Formula	Space group	Method	Result
Cu3SbTe4	I-42m, no. 121	r²SCAN+rVV10	crystal elongation from the Wulff construction 1.01; equilibrium morphology flatness 1; largest {hkl} Wulff area fraction 41 %; mean surface energy of the equilibrium morphology 0.428 J m⁻²; formation energy at a particle size of 5 nm 0.029 eV/atom; sphericity of the equilibrium crystal shape 0.95
Ga5Sc3	Pnma, no. 62	r²SCAN+rVV10	incompressibility 89 GPa
BaCl6Th	P-6, no. 174	r²SCAN+rVV10	volume 28 Å³/atom
GaNaP	C2/m, no. 12	r2SCAN	shear elastic modulus 22 GPa; elastic modulus (E) 56 GPa